DFT results

According to PBE+D3(BJ), trigonal InGa3Se3S [P3m1, No. 156] has a lowest optical phonon at the zone centre (negative if imaginary) of 18.95 cm⁻¹.